| crystal | space group | functional | total magnetic moment per atom [Bohr magnetons per atom] |
|---|---|---|---|
| wurtzite GaAs | P63mc | r2SCAN+rVV10 | 0.00 |